Relaxed structures from a DFT study of SiH3SiH2 adsorbed on Si-terminated C54-TiSi2(111) precovered with 15.4 F per nm²

They can include metastable forms and reference structures, such as a clean host or a free molecule. Learned potentials proposed many of the starting structures, and made any amorphous part.

A slab (F21H5Si50Ti24), relaxed in rev-vdW-DF2 with the first 30 atoms held:
100
Lattice="11.8869 0 0 -3.2621 11.4608 0 0 0 25" pbc="T T F"
Si 0.07 2.651 6
Si 6.014 2.651 6
Si 2.945 6.471 6
Si 8.889 6.471 6
Si -0.123 10.292 6
Si 5.82 10.292 6
Si 3.042 1.896 6.934
Si 8.986 1.896 6.934
Si -0.026 5.716 6.934
Si 5.917 5.716 6.934
Si 2.849 9.536 6.934
Si 8.792 9.536 6.934
Ti 5.072 0.384 7.256
Ti 11.016 0.384 7.256
Ti 2.004 4.204 7.256
Ti 7.947 4.204 7.256
Ti -1.065 8.024 7.256
Ti 4.879 8.024 7.256
Ti -0.968 3.448 8.19
Ti 4.975 3.448 8.19
Ti 1.907 7.269 8.19
Ti 7.85 7.269 8.19
Ti -1.162 11.089 8.19
Ti 4.782 11.089 8.19
Si 1.062 1.936 8.512
Si 7.005 1.936 8.512
Si 3.937 5.757 8.512
Si 9.88 5.757 8.512
Si 0.868 9.577 8.512
Si 6.812 9.577 8.512
Si 3.984 1.174 9.42
Si 9.968 1.214 9.413
Si 0.936 5.025 9.411
Si 6.857 5.015 9.434
Si -2.082 8.835 9.42
Si 3.805 8.819 9.422
Si 2.858 3.484 9.617
Si 8.82 3.49 9.733
Si -0.149 7.259 9.662
Si 5.763 7.276 9.684
Si 2.68 11.101 9.66
Si 8.636 11.076 9.677
Si 5.975 2.589 10.634
Si 2.894 6.454 10.733
Si 8.849 6.538 10.702
Si -0.208 10.301 10.738
Si 5.805 10.311 10.747
Si -0.057 2.681 10.754
Ti 1.796 8.766 10.934
Ti 7.822 8.865 10.927
Ti 1.922 1.114 10.952
Ti 7.991 1.16 11.006
Ti -1.043 5.026 11.024
Ti 4.957 4.923 11.088
Si 3.836 2.59 11.734
Si 3.699 10.353 11.821
Ti 10.864 0.356 11.911
Ti 1.865 4.125 11.907
Si 6.838 6.783 11.927
Ti -1.101 8.018 11.885
Ti 4.891 0.305 11.959
Ti 7.607 4.228 12.017
Ti 4.713 8.012 11.95
Si 9.827 2.799 12.164
Si 0.913 6.495 12.179
Si -2.163 10.319 12.232
F 5.764 4.507 12.894
Si 7.354 1.403 13.426
Si 1.381 1.614 13.351
Si 10.109 5.59 13.399
F 1.016 3.26 13.641
F 0.661 10.867 13.647
F 3.822 7.046 13.72
F -1.992 7.25 13.696
F 6.912 10.722 13.748
F -0.143 1.112 13.825
F 5.719 1.147 13.792
F 9.997 2.827 13.815
F 8.523 5.221 13.829
Si 0.313 9.203 13.781
F 2.975 4.749 13.941
F -2.151 10.362 13.912
F 7.371 2.962 13.978
Si 2.379 6.278 14.006
F 1.91 8.816 14.041
F 5.171 9.031 14.174
F 7.979 0.615 14.703
F 2.241 1.37 14.681
F -0.973 5.239 14.745
F 7.564 8.505 14.853
Si 6.476 9.661 14.908
F -0.207 9.088 15.294
F 2.096 6.501 15.55
H 10.239 2.128 16.337
H 0.298 0.701 16.819
Si 6.205 10.584 17.032
Si 10.793 1.06 17.208
H 4.742 10.79 17.218
H 6.679 9.486 17.927
H 10.753 1.466 18.643

A slab (F21H5Si50Ti24), relaxed in rev-vdW-DF2 with the first 30 atoms held:
100
Lattice="11.8869 0 0 -3.2621 11.4608 0 0 0 25" pbc="T T F"
Si 0.07 2.651 6
Si 6.014 2.651 6
Si 2.945 6.471 6
Si 8.889 6.471 6
Si -0.123 10.292 6
Si 5.82 10.292 6
Si 3.042 1.896 6.934
Si 8.986 1.896 6.934
Si -0.026 5.716 6.934
Si 5.917 5.716 6.934
Si 2.849 9.536 6.934
Si 8.792 9.536 6.934
Ti 5.072 0.384 7.256
Ti 11.016 0.384 7.256
Ti 2.004 4.204 7.256
Ti 7.947 4.204 7.256
Ti -1.065 8.024 7.256
Ti 4.879 8.024 7.256
Ti -0.968 3.448 8.19
Ti 4.975 3.448 8.19
Ti 1.907 7.269 8.19
Ti 7.85 7.269 8.19
Ti -1.162 11.089 8.19
Ti 4.782 11.089 8.19
Si 1.062 1.936 8.512
Si 7.005 1.936 8.512
Si 3.937 5.757 8.512
Si 9.88 5.757 8.512
Si 0.868 9.577 8.512
Si 6.812 9.577 8.512
Si 3.987 1.192 9.426
Si 9.976 1.213 9.415
Si 0.935 5.018 9.423
Si 6.846 5.013 9.437
Si -2.075 8.836 9.419
Si 3.799 8.819 9.418
Si 2.882 3.469 9.65
Si 2.661 11.105 9.648
Si 8.813 3.477 9.72
Si -0.149 7.25 9.655
Si 5.761 7.289 9.691
Si 8.65 11.084 9.685
Si 5.934 2.585 10.645
Si 2.919 6.468 10.69
Si 8.833 6.533 10.684
Si -0.201 10.284 10.744
Si 5.847 10.343 10.744
Si -0.032 2.679 10.78
Ti 7.833 8.871 10.931
Ti 1.943 1.099 10.962
Ti 7.987 1.178 10.989
Ti -1.105 4.988 10.98
Ti 1.814 8.756 10.975
Ti 4.936 4.915 11.117
Si 3.742 10.385 11.771
Ti 10.901 0.353 11.931
Si 3.811 2.62 11.855
Ti 1.897 4.213 11.898
Si 6.847 6.797 11.919
Ti -1.118 7.984 11.884
Ti 4.89 0.312 11.96
Ti 7.629 4.228 11.997
Si 0.836 6.436 12
Ti 4.708 7.999 11.975
Si 9.831 2.768 12.147
Si -2.142 10.311 12.248
F 5.827 4.519 12.885
Si 7.362 1.397 13.418
Si 1.443 1.631 13.367
Si 10.104 5.553 13.38
F 3.996 6.82 13.611
F 2.021 8.729 13.569
F 0.726 10.787 13.63
F 1.14 3.276 13.7
F -1.975 7.217 13.691
Si 0.405 9.108 13.679
F -0.082 1.118 13.84
F 5.732 1.123 13.793
F 10.004 2.779 13.798
F 8.511 5.206 13.807
F 6.929 10.708 13.771
Si 2.913 5.534 13.93
F -2.08 10.301 13.925
F 7.383 2.942 13.988
F 5.139 9.013 14.116
F 7.997 0.583 14.675
F 2.308 1.319 14.679
F -0.988 5.172 14.714
F 7.518 8.461 14.831
F 3.828 4.628 14.894
Si 6.438 9.625 14.892
F 1.952 6.268 14.996
F 0.121 8.918 15.24
H 10.219 2.052 16.346
H 0.256 0.591 16.818
Si 6.136 10.521 17.023
Si 10.758 0.972 17.213
H 4.674 10.751 17.181
H 6.577 9.406 17.913
H 10.724 1.373 18.649

A slab (F21Si48Ti24), relaxed in rev-vdW-DF2 with the first 30 atoms held:
93
Lattice="11.8869 0 0 -3.2621 11.4608 0 0 0 25" pbc="T T F"
Si 0.07 2.651 6
Si 6.014 2.651 6
Si 2.945 6.471 6
Si 8.889 6.471 6
Si -0.123 10.292 6
Si 5.82 10.292 6
Si 3.042 1.896 6.934
Si 8.986 1.896 6.934
Si -0.026 5.716 6.934
Si 5.917 5.716 6.934
Si 2.849 9.536 6.934
Si 8.792 9.536 6.934
Ti 5.072 0.384 7.256
Ti 11.016 0.384 7.256
Ti 2.004 4.204 7.256
Ti 7.947 4.204 7.256
Ti -1.065 8.024 7.256
Ti 4.879 8.024 7.256
Ti -0.968 3.448 8.19
Ti 4.975 3.448 8.19
Ti 1.907 7.269 8.19
Ti 7.85 7.269 8.19
Ti -1.162 11.089 8.19
Ti 4.782 11.089 8.19
Si 1.062 1.936 8.512
Si 7.005 1.936 8.512
Si 3.937 5.757 8.512
Si 9.88 5.757 8.512
Si 0.868 9.577 8.512
Si 6.812 9.577 8.512
Si 3.983 1.195 9.411
Si 9.966 1.207 9.408
Si 6.835 4.928 9.419
Si 0.943 5.021 9.418
Si -2.086 8.857 9.43
Si 3.724 8.874 9.374
Si 5.63 7.405 9.547
Si 2.877 3.452 9.652
Si 8.832 3.482 9.735
Si -0.137 7.256 9.666
Si 8.646 11.089 9.707
Si 2.674 11.153 9.656
Si 5.941 2.56 10.66
Si 2.913 6.461 10.685
Si 8.987 6.601 10.662
Si -0.156 10.301 10.722
Si 5.861 10.328 10.711
Si -0.019 2.664 10.788
Ti 1.964 1.114 10.956
Ti 7.998 1.164 10.992
Ti -1.073 4.97 10.984
Ti 1.826 8.744 11.001
Ti 4.882 4.853 11.099
Ti 7.866 8.87 11.069
Si 6.795 6.588 11.41
Si 3.759 10.374 11.755
Si 3.816 2.597 11.862
Ti 1.905 4.203 11.89
Ti -1.053 8.016 11.902
Ti 4.728 7.973 11.943
Ti 4.921 0.309 11.96
Ti 10.871 0.332 11.989
Ti 7.629 4.171 11.997
Si 0.856 6.425 12.02
Si 9.854 2.763 12.145
Si -2.062 10.392 12.21
F 5.836 4.579 12.871
F 7.711 8.551 13.287
Si 7.397 1.39 13.448
Si 1.484 1.64 13.376
Si 10.102 5.567 13.369
F 4.077 6.75 13.58
F 2.106 8.722 13.572
F 0.791 10.78 13.645
F 1.181 3.285 13.702
F 8.481 5.288 13.73
F -1.898 7.233 13.698
Si 0.494 9.103 13.703
F 6.892 10.827 13.664
F 5.75 1.154 13.771
F 10.02 2.737 13.788
F 5.332 8.89 13.751
F -0.016 1.125 13.869
F 7.403 2.979 13.927
Si 2.951 5.516 13.917
F -2.018 10.297 13.882
F 2.401 1.33 14.647
Si 6.835 9.322 14.57
F 7.993 0.631 14.727
F -1.036 5.136 14.709
F 3.823 4.56 14.865
F 2.007 6.282 14.97
F 0.2 8.895 15.254
